Within r2SCAN+rVV10, Al₆ScInN₈ (aluminum scandium indium nitride) (R-3m, #166) is found to have a calculated band gap Eg of 1.76 eV.

Experimentally, Co (Fm-3m) has a Debye temperature of 410 K (cubic). Within RPBE, Co (Fm-3m) is found to have a Debye characteristic temperature from elastic data of 484.9 K.

An atomically thin sheet of Sn₃S₅Se was studied in optB88-vdW, where its calculated band gap Eg equals 1.15 eV.

Within B3LYP, Be₃CdS₂Te₂ (R3m, #160) (at the lattice parameters of Be₃ZnS₂Te₂) is found to have a calculated Eg (direct) of 2.825 eV.